DFT results

AcO (space group P3m1, No. 156) by r2SCAN+rVV10 (remark: the magnetic order is undecided) -> max. atomic moment 0.18 Bohr magnetons, magnetization 0.02 T, absolute DOS spin polarization at EF 31 %
RbLiSc2O4 (space group P63/mmc, No. 194), (0001) slab by band alignment in G0W0 (on r2SCAN's bands) -> G₀W₀ ionization energy (IE) of the lowest-energy facet 2.45 eV, electron affinity χ at the G_0W_0 level -3.68 eV
Pt5Si4 (space group P21/m), temperature: 300 by r²SCAN -> relative weight of four-phonon processes in the scattering of heat-conducting phonons at room temperature (r2SCAN Boltzmann transport) 10.3 %, phonon mean-free-path at a normalised accumulated thermal conductivity of 0.5 at room temperature (Peierls–Boltzmann equation, r²SCAN) 19.5 nm
Mn15Ni47BeB (space group Imm2, No. 44) by GGA-PBEsol -> max. atomic moment 2.98 Bohr magnetons, magnetization 1.13 T, absolute DOS spin polarization at EF 15 %, energy of the lowest non-ferromagnetic order relative to the ferromagnetic state 31 meV per magnetic atom
W4NiSi8P16 (space group R3m, No. 160) by HSE06 -> computed VBM–CBM gap 1.07 eV
Li4Th2Bi2Te3 (space group R-3m, No. 166) by r2SCAN+D4 -> net spin moment 0.00 Bohr magnetons per atom
Hf15Ti47CuSi (space group Pm, No. 6) by r²SCAN -> net spin moment 0.00 Bohr magnetons per atom
Ir6ZnGa2Al3 (space group Immm, No. 71) by r²SCAN -> shear elastic modulus 123 GPa, Young modulus 317 GPa
Zn12As7Te2 (space group C2/m) by r²SCAN -> shear elastic modulus 27 GPa, Young modulus 71 GPa
HfTa3Sn2C3 (space group P3m1, No. 156) by r2SCAN+rVV10 -> formation energy -0.59 eV atom⁻¹
Y5HfAl3Si6 (space group Imm2, No. 44) by r²SCAN -> density 4.91 g/cm³, decomposition energy ΔEd (compound minus competing phases) 14 meV atom⁻¹, atomization energy per atom 5.13 eV atom⁻¹, D(EF) 0.31 per eV per atom
Ca10NiCr9O38(O2) (space group C2, No. 5) by r2SCAN+U -> B0 75 GPa
Gd4Hf3O12 (space group R3, No. 146) by r²SCAN -> formation energy -3.74 eV atom⁻¹
MgAl4SiAs6 (space group I-42d, No. 122), (105) slab by r²SCAN (remark: may be polar) -> surface energy γ 0.89 J/m^2
Na2IrN (space group Immm, No. 71) by r²SCAN -> net spin moment 0.00 Bohr magnetons per atom
CdInBr3 (space group Pnma) by derived from HSE06, and from the study of doping limits (r2SCAN+rVV10, against HSE06's band edges) -> Fermi energy range ΔEF between the two doping limits 0.80 eV